DFT results

a-GaZnO (Ga:Zn = 1:1), O atom (bonded to 2 Ga and 1 Zn; 3.48 Å from the defect) at interstitial H (charge -1; as a hydroxyl; nearest metals Zn at 2.4 Å, Zn at 2.5 Å, Ga at 2.6 Å, Ga at 2.7 Å and Zn at 2.7 Å) by DFT-r2SCAN (remark: such values missed their lab check; a learned potential made the glass; metals trap two of the electrons; includes a lasting rearrangement of the glass) -> nuclear quadrupole coupling constant C_Q of ¹⁷O 5.58 MHz, quadrupolar asymmetry 0.10
rutile SnO2 [P42/mnm, tetragonal], (Nb_{Sn}–Zn_{Sn}) defect complex, charge 0, spin 1/2, about Cs symmetry, nucleus: Zn with 5 O at 2.00 to 2.27 Å, part of the defect, 2.27 Å from the atom with the most spin by DD-PBE0 on HSE06 geometries -> zinc-67 nuclear quadrupole coupling constant (NQCC) 19.8 MHz, N↑ − N↓ in the atom's Voronoi cell -0.004 electrons
clean (100) face of germanium with p(2×2)-ordered buckled dimers, band of the antisymmetric C-H stretch of CH3 bonded to N (the higher in wavenumber of 2 such; 6 modes per cell) at the reacting site after the step Hf(NEtMe)4 → Hf(NEtMe)3* + NEtMe*, A_cell = 1.3 nm² by r2SCAN+rVV10 (remark: not checked against measurements; the product may have lower forms) -> IR intensity per cell with the field normal to the surface 22 km/mol
dissociation of adsorbed NiCl2 into adsorbed NiCl and adsorbed Cl on Ni-terminated δ-Ni2Si(100), axes ordered b < a < c, at a N(CH3)2 precoverage of 3.8 nm⁻², lateral cell area: 1.05 nm² by harmonic transition-state theory on r2SCAN+rVV10//rev-vdW-DF2 (remark: the same calculation in rev-vdW-DF2 missed its lab check on clean surfaces' barriers; the surface itself rearranges; the layer rearranges into a higher form than its reference, and a lower one may exist) -> log10 of the forward rate coefficient in s⁻¹ at 200 °C 11.6, log10 of the forward rate coefficient in s⁻¹ at 300 °C 11.9, log10 of the forward rate coefficient in s⁻¹ at 400 °C 12.0, log₁₀ of the reaction probability per gas-surface collision at 300 °C, without blocking by the layer 0.0